Calculated properties

| Formula | Space group | Method | Remark | Energy relative to the I4/mmm structure [meV/atom] |
|---|---|---|---|---|
| cubic BaO2 (barium oxide) | Fm-3m | MACE-MPA-0 (machine-learned potential) | - | 632.6 |
| PdCu3 | P63/mmc | HSE03 | doubtful: it includes the strain energy of another functional's geometry | -2.55 |
| BaMg2P2 | P-3m1 | DFT-LDA | - | -28.71 |